Calculated properties

Within rev-vdW-DF2, CH3CHCH2N(CH3)CH3 adsorbed on θ-CuAl2(101) (Al/Cu-terminated) is found to have a shortest bond from adsorbate C to surface Al of 2.04 Å, a shortest bond from adsorbate N to surface Al of 2.22 Å, a longest C-C bond length within the adsorbate of 1.54 Å and a longest C-N bond length within the adsorbate of 1.50 Å. CHCHC(ads) on NiAl(100) with Al termination was studied in rev-vdW-DF2, where its shortest bond from adsorbate C to surface Al equals 1.94 Å, its C-C bond length within the adsorbate equals 1.40 Å and its C-H bond length within the adsorbate equals 1.10 Å. Within rev-vdW-DF2, CH3CH(CH3)NCCH2 on η2-CuAl(001) with mixed Al/Cu termination (cell axes ordered b < c < a) is found to have a shortest bond from adsorbate C to surface Al of 2.06 Å, a shortest bond from adsorbate N to surface Al of 1.96 Å, a longest C-C bond length within the adsorbate of 1.53 Å and a longest C-N bond length within the adsorbate of 1.49 Å. Within rev-vdW-DF2, CNH(ads) on Ni2Al3(10-11) with Al termination is found to have a shortest bond from adsorbate C to surface Al of 1.94 Å, a shortest bond from adsorbate N to surface Al of 1.94 Å, a C-N bond length within the adsorbate of 1.48 Å and a N-H bond length within the adsorbate of 1.02 Å.